Computed values

At the r2SCAN level, ordered HfTe1.5Se2.5 (space group #6) shows a density of states within about 0.4 eV of the Fermi energy of 0.135 states/eV per atom, an arithmetic mean of the Voigt and Reuss shear moduli of 28.20 GPa, a modulus of elasticity (Hill average) of 66.97 GPa, a mixing energy relative to HfTe4 and HfSe4 in the P4/mcc structure of -1.724 meV atom⁻¹, a polycrystalline Poisson's ratio ν (Hill average) of 0.188 and a longitudinal sound speed in the polycrystalline material of 3.289 km s⁻¹. According to HISS+SOC, a (001)-oriented surface of VIr2Al8 (space group #71) (film thickness 11.1 Å) has a work function of 4.67 eV. At the r2SCAN level, β-Ba2TiO4 shows a lattice parameter along the a axis of 6.148 Å, a lattice constant b of 7.682 Å, a c-axis length of 11.87 Å and a conventional unit-cell parameter β of 117.4 °. According to r2SCAN+rVV10, fluorine incorporated on the oxygen sublattice (F(O)) (site 6 of 6) in Sr2H3B5O11 (space group #5) (1 out of 22) has a M_tot per cell of 1 Bohr magnetons. According to HSE06+D3(BJ), a sheet of Nb2MoTe6 (space group #12) (1-layer-thick film) has a work function of 4.94 eV. According to r2SCAN+D3(BJ)-ATM+SOC, a sheet of HfPt4S4Se6 (space group #8) (2 monolayers) (remark: doubtful) has an E_vac − E_VBM of 5.44 eV. According to N12, Y substituting for Sr in layered perovskite Sr2RuO4 (space group I4/mmm) (1 in 10) has a density of states within about 0.4 eV of the Fermi energy of 0.491 states/eV per atom. According to HSE06, a (11-20)-oriented surface of B5PAs3Sb (space group #160) (film thickness 6.8 Å) has an E_vac − E_CBM of 4.50 eV. At the r2SCAN level, zirconium incorporated on the titanium sublattice (Zr(Ti)) (14-fold site) in ordered Hf0.5Ti1.5Al (space group #164) (x_Zr = 16.7%) shows a density of states within about 0.4 eV of the Fermi energy of 0.899 states/eV per atom. According to PBEsol, a (100) film of YbCu2Si2 (about 8 Å thick, with gold in place of the outermost copper) (remark: doubtful) has a density of states within about 0.2 eV of the Fermi energy of 1.365 states/eV per atom. At the HSE06+D3(BJ) level, Ti2SnS2SeTe3 (space group #1) (remark: doubtful: it includes the strain energy of another functional's geometry) shows an E_form of -0.78 eV/atom. At the HSE06 level, a (010) film of LiFePb2O6 (thickness: approx. 8 Å, indexing: ordered cell) (remark: not the ground state; doubtful) shows an E_vac − E_CBM of 5.28 eV. According to HSE06, RhCu2In (space group I-4m2) has a density of states within about 0.2 eV of the Fermi energy of 0.255 states/eV per atom and a Fermi-surface average of vF of 9.999 10⁵ m/s. According to AM05, Sr16Cu15Pd (space group P-6m2) has a density of states within about 0.4 eV of the Fermi energy of 0.513 states/eV per atom. According to LDA, tellurium incorporated on the sulfur sublattice (Te(S)) (next to 1 Sb) in a sheet of SbS2 (1 out of 20) (remark: doubtful: the cells may differ in a second way, such as a distortion that only some of them made, so their differences needn't come from the stated change) has an E_vac − E_CBM of 3.75 eV. According to LDA, a neutral vacancy on the nitrogen sublattice (V(N)) in Zr6CN2 (space group #162) (27 atoms per supercell, pure elements as reference) (remark: doubtful: it includes the strain energy of another functional's geometry) has a formation enthalpy of 4.83 eV. At the TASK level, gold incorporated on the palladium sublattice (Au(Pd)) in CaPdPtGe2 (space group #119) (1 out of 5) shows a density of states within about 0.4 eV of the Fermi energy of 0.387 states/eV per atom. According to HSE06, a (100)-oriented surface of RbAuSeS2 (space group #15) (film thickness 9.1 Å) (remark: doubtful: the cells may differ in a second way, such as a distortion that only some of them made, so their differences needn't come from the stated change) has an E_vac − E_CBM of 2.81 eV. At the HISS level, tantalum incorporated on the tungsten sublattice (Ta(W)) in C14 Be2W (space group #194) (1 out of 12) shows a density of states within about 0.4 eV of the Fermi energy of 0.178 states/eV per atom. According to r2SCAN+rVV10, a sheet of PtSe2 (space group R-3m) (2 layers) has a ⟨dNN⟩ of 2.507 Å, a height difference Δz between the highest and lowest atoms of 8.444 Å and an avg. interlayer spacing of 5.793 Å. At the mBEEF level, a (11-20)-oriented surface of InSnSb (space group #160) (film thickness 4.2 Å) (remark: doubtful: it includes the strain energy of another functional's geometry) shows a surface energy of 0.35 J m⁻². According to HSE06, Rh substituting for Cr (3-fold site) in Cr23C6 (space group Fm-3m) (1 in 23) has a density of states within about 0.4 eV of the Fermi energy of 0.495 states/eV per atom. At the PBEsol level, the (001) surface of IrRh2 (space group I41/amd) (11.4 Å film) shows a density of states within about 0.2 eV of the Fermi energy of 1.277 states/eV per atom. At the LDA level, Ru substituting for Fe (next to 4 B, 5 Co, 3 Fe and 3 Ni) in Fe3Co4NiB4 (space group Cm) (1 in 9) shows a density of states within about 0.4 eV of the Fermi energy of 0.973 states/eV per atom, a spin polarization near the Fermi level of -37.66 %, a M_tot per cell of 27.2 Bohr magnetons and a largest local spin magnetic moment μ_spin of 2.049 Bohr magnetons. At the vdW-DF-cx level, gallium incorporated on the rhodium sublattice (Ga(Rh)) in Ti2Rh (space group #139) (1 out of 9) shows a density of states within about 0.4 eV of the Fermi energy of 0.673 states/eV per atom. According to PBEsol, germanium incorporated on the silicon sublattice (Ge(Si)) in CaSiN2 (space group #122) (1 out of 16) has an energy of substitution of 2.47 eV. According to r2SCAN, arsenic incorporated on the tin sublattice (As(Sn)) in AuCu5Sn6 (space group #148) (1 out of 12) has a density of states within about 0.4 eV of the Fermi energy of 0.332 states/eV per atom. According to PBEsol, the neutral boron interstitial (B(i)) in Pt3Au (space group #166) (36-atom simulation cell) (remark: doubtful: it relaxed to a cell whose proportions differ from the given one's by over 8%) has a density of states within about 0.4 eV of the Fermi energy of 1.060 states/eV per atom. According to optPBE-vdW, a (110)-oriented surface of Ni4Zn (space group #87) (film thickness 11.8 Å) (remark: doubtful: it includes the strain energy of another functional's geometry) has a surface energy of 2.41 J m⁻². According to optB86b-vdW, gold incorporated on the palladium sublattice (Au(Pd)) in PdNb2S4Se2 (space group #12) (1 out of 5) (remark: doubtful: it includes the strain energy of another functional's geometry) has an energy of substitution of 1.00 eV. According to EAM (force field), PdPtAg7 (space group #174) has an arithmetic mean of the Voigt and Reuss shear moduli of 32.95 GPa, a modulus of elasticity (Hill average) of 90.15 GPa, a highest Gamma-point phonon wavenumber of the calculated cell of 174.0 cm^-1, a mixing energy relative to Pd2Ag7 and Pt2Ag7 in the P-62m structure of -0.246 meV atom⁻¹, a polycrystalline Poisson's ratio ν (Hill average) of 0.368 and a longitudinal sound speed in the polycrystalline material of 3.666 km s⁻¹. At the r2SCAN+D3(BJ) level, cadmium incorporated on the molybdenum sublattice (Cd(Mo)) in MoAl5 (space group #182) (1 out of 6) shows a density of states within about 0.4 eV of the Fermi energy of 0.276 states/eV per atom.